the reaction CH3OH* → CH3* + OH* on Ir(111) precovered with 2.5 Me-amd per nm² (1.61 nm² cell, Me-amd: N,N'-dimethylacetamidinate) was studied in optB88-vdW//rev-vdW-DF2 (remark: the same calculation in rev-vdW-DF2 missed its lab check on clean surfaces' barriers; a lower path, on which other bonds change too, may exist; it binds differently on the clean surface; the clean surface's cell may differ in width), where its ΔE$_a$,app (covered − clean), with gas-phase reference states equals -0.15 eV.

the decomposition of surface-bound CH$_3$CH(CH$_3$)OH to surface-bound CH$_3$CH(CH$_2$)OH and H on Rh(111) with 3.0 coadsorbed CH$_2$CHCH$_2$ per nm² (1.01 nm² cell) was studied in optB88-vdW//rev-vdW-DF2 (remark: the same calculation in rev-vdW-DF2 missed its lab check on clean surfaces' barriers; it binds differently on the clean surface), where its ΔE$_a$,app (covered − clean), with gas-phase reference states equals 0.30 eV.

Within rev-vdW-DF2, HCHO* → HCO* + H* on Mo(110) precovered with 10.7 F/nm² (1.12 nm² cell) (remark: this method missed its lab check on clean surfaces' barriers; the layer has a lower arrangement that the search missed; the layer rearranges into a higher form than its reference, and a lower one may exist) is found to have a ΔE$_a$,app (covered − clean), with gas-phase reference states of 0.36 eV.

Within rev-vdW-DF2, the reaction CH3OH* → CH3* + OH* on Ru(0001) precovered with 1.3 dmbd per nm² (1.59 nm² cell, dmbd: 2,3-dimethylbutadiene) (remark: this method missed its lab check on clean surfaces' barriers; only an estimate, as no saddle converged; the clean surface's cell may differ in width) is found to have a ΔE$_a$,app (covered − clean), with gas-phase reference states of -0.34 eV.